| Formula | Case | Method | Remark | Cl 2p3/2 core-level binding energy relative to E<sub>F</sub> (calibrated against one experimental peak) [eV] |
|---|---|---|---|---|
| bare Mo(110) | Cl atom (bonded to Hf, and to Mo of the surface; one of 3 alike) of intact adsorbed HfCl4, coverage 0.89 per nm² | RPBE ΔSCF on r2SCAN+rVV10 geometries | its lab check passed, but had no case like this | 199.08 |